According to PBE0-D3(BJ), the gas-phase reaction AlI → Al + I (remark: not checked against measurements) has a reaction enthalpy at 298 K of 353.6 kJ/mol and a reaction entropy at 298 K and 1 bar of 97 J/(mol K).
According to PW6B95-D3(BJ)//ωB97X-D3(BJ), the gas-phase protolysis MoOF4 + HCl → MoOClF3 + HF (remark: the same calculation in ωB97M-V missed its lab check on transition metals' reaction enthalpies) has a reaction enthalpy at 298 K of 15.4 kJ/mol.
According to CCSD(T)//PBE0-D3(BJ), the gas-phase reaction BCl2(OtBu) → BCl2(OH) + Me2C=CH2 (remark: not checked against measurements) has a reaction enthalpy at 298 K of 59.1 kJ/mol.
At the PBE0-D3(BJ) level, the gas-phase reaction Mo(NEtMe)4 → Mo(NHMe)(NEtMe)3 + C2H4 (remark: not checked against measurements) shows a reaction enthalpy at 298 K of 102.2 kJ/mol and a reaction entropy at 298 K and 1 bar of 182 J/(mol K).
According to ωB97M(2)//PBE0-D3(BJ), the gas-phase reaction Cu(iPr-amd) → Cu(CH3) + CH3CH(CH3)NC(CH3)NCHCH3 (iPr-amd: N,N'-diisopropylacetamidinate) (remark: not checked against measurements) has a reaction enthalpy at 298 K of 143.2 kJ/mol.
According to optB88-vdW//PBE0-D3(BJ), the gas-phase reaction CH3N(CH3)CH2C(CH3)O → CH3N(CH2)CH3 + CH3CO (remark: not checked against measurements) has a reaction enthalpy at 298 K of 283.1 kJ/mol.
At the ωB97M(2)//PBE0-D3(BJ) level, the gas-phase reaction SiH(NMe2)3 → Si(NMe2)2 + HNMe2 (remark: not checked against measurements) shows a reaction enthalpy at 298 K of 194.7 kJ/mol.
According to CCSD(T)//PBE0-D3(BJ), the gas-phase reaction SeEt2 + HF → SeEtF + C2H6 (remark: not checked against measurements) has a reaction enthalpy at 298 K of 71.6 kJ/mol.
According to r2SCAN-D4//PBE0-D3(BJ), the gas-phase reaction GeBr4 + H2O → GeBr3(OH) + HBr (remark: not checked against measurements) has a reaction enthalpy at 298 K of 33.4 kJ/mol.
According to CCSD(T)//ωB97X-D3(BJ), PtF6 + SiH3 → PtF5 + SiH3F (abstraction, gas phase) (remark: the same calculation in ωB97M-V missed its lab check on transition metals' reaction enthalpies; strong spin-orbit coupling is left out) has a reaction enthalpy at 298 K of -450.1 kJ/mol.
According to CCSD(T)//ωB97X-D3(BJ), the protolytic elimination of HCl from SnCl4 + HCOOH to form Sn(HCOO)Cl3 in the gas phase has a reaction enthalpy at 298 K of 24.6 kJ/mol.
At the ωB97M-V//ωB97X-D3(BJ) level, the homogeneous gas reaction in which SnCl2 and Si2H6 swap ligands to yield SnHCl and SiH3SiH2Cl (remark: not checked against measurements) shows a reaction enthalpy at 298 K of 60.8 kJ/mol, a Gibbs energy of reaction at 100 °C and 1 bar of 54.8 kJ/mol, a Gibbs energy of reaction at 200 °C and 1 bar of 53.2 kJ/mol, a Gibbs energy of reaction at 300 °C and 1 bar of 51.7 kJ/mol and a Gibbs energy of reaction at 400 °C and 1 bar of 50.2 kJ/mol.
At the RPBE//PBE0-D3(BJ) level, the gas-phase reaction Al(C2H5)Br2 → Al(C2H5)Br + Br (remark: not checked against measurements) shows a reaction enthalpy at 298 K of 382.1 kJ/mol.
According to r2SCAN-D4//PBE0-D3(BJ), the gas-phase reaction Zn(C2H5)(dmap) → Zn(dmap) + C2H5 (dmap: 1-dimethylamino-2-propoxide) (remark: not checked against measurements) has a reaction enthalpy at 298 K of 263.1 kJ/mol.
According to ωB97M(2)//PBE0-D3(BJ), the gas-phase reaction WOBr3 → WBr3 + O (remark: not checked against measurements) has a reaction enthalpy at 298 K of 697.4 kJ/mol.
At the PW6B95-D3(BJ)//ωB97X-D3(BJ) level, the vapor-phase conversion of Ru(CO)3 into RuH(CH3O)(CO)3 via CH3OH oxidative addition (remark: the same calculation in ωB97M-V missed its lab check on transition metals' reaction enthalpies) shows a reaction enthalpy at 298 K of -110.5 kJ/mol.